Calculated properties

ScInGaN3 in Imm2, under biaxial strain of +2.4% in the (001) plane; PET-OMat-S (machine-learned potential); strain energy: 7.640 meV/atom; mean in-plane normal stress in the tension-positive convention: 3.534 GPa
Sb4Se3Te3 in Pm, ε_[100] = -1%, uniaxial; PET-OMAD-S+D3(BJ) (machine-learned potential); strain energy: 0.332 meV/atom; uniaxial stress (+ tensile, − compressive): -0.389 GPa
Ge4SSeTe2 in Pm, +2.25% shear strain between [100] and [010]; rev-vdW-DF2; strain energy: 1.552 meV/atom; shear stress σs: 0.871 GPa
In4Al2P3As3 in Pmm2, -3% biaxial strain in the (001) plane; DFT-PBEsol; strain energy: 13.72 meV/atom; mean in-plane normal stress in the tension-positive convention: -3.019 GPa
wurtzite BeO, ε_[0001] = +1.5%, uniaxial; Tersoff (force field); strain energy: 2.488 meV/atom; uniaxial stress (+ tensile, − compressive): 7.125 GPa
ZnCd5Te6 in P31m, under biaxial strain of -2% in the (0001) plane; PET-MAD-S 1.6 (machine-learned potential); strain energy: 6.266 meV/atom; mean in-plane normal stress in the tension-positive convention: -1.489 GPa
TaNb2VC2 in Cm, ε_[100] = +3.6%, uniaxial; MACE-MPA-0 (machine-learned potential); strain energy: 8.788 meV/atom; uniaxial stress (+ tensile, − compressive): 6.123 GPa
VTaO4 in I41md, under biaxial strain of +1% in the (001) plane; PET-OMat-S (machine-learned potential); strain energy: 2.574 meV/atom; mean in-plane normal stress in the tension-positive convention: 3.535 GPa
Si3Ge2Sn in Imm2, under biaxial strain of +0.5% in the (001) plane; DFT-PBE; strain energy: 0.425 meV/atom; mean in-plane normal stress in the tension-positive convention: 0.616 GPa
In4Se3S in R3m, under biaxial strain of -0.8% in the (0001) plane; PBE+D3(BJ) (remark: doubtful); strain energy: 0.865 meV/atom
YPaO4 in I41/amd, (001) plane strained biaxially by +4.5%, remaining dimensions unchanged; MACE-MPA-0+D3(BJ) (machine-learned potential); strain energy: 73.05 meV/atom; mean in-plane normal stress in the tension-positive convention: 18.44 GPa
SnGeSi in Imm2, under biaxial strain of +0.8% in the (100) plane; GFN1-xTB (tight binding); strain energy: 1.214 meV/atom; mean in-plane normal stress in the tension-positive convention: 0.852 GPa
W2S3Se, sheet, +1% uniaxial strain along a shortest lattice vector; vdW-DF-cx; strain energy: 1.195 meV/atom; uniaxial stress as force per unit width (positive for tension): 1.375 N/m
TiSnS4 in P3m1, -2.25% uniaxial strain along [11-20]; PBE+D3(BJ); strain energy: 4.552 meV/atom; uniaxial stress (+ tensile, − compressive): -3.094 GPa
CrO3 in Ama2, (010) plane strained biaxially by +1.6%, remaining dimensions unchanged; PET-MAD-S 1.6+D3(BJ) (machine-learned potential); strain energy: 1.527 meV/atom; mean in-plane normal stress in the tension-positive convention: 1.039 GPa
Cd2SeTe in R3m, under biaxial strain of -1.2% in the (0001) plane; PET-OMat-S+D3(BJ) (machine-learned potential); strain energy: 1.967 meV/atom; mean in-plane normal stress in the tension-positive convention: -0.842 GPa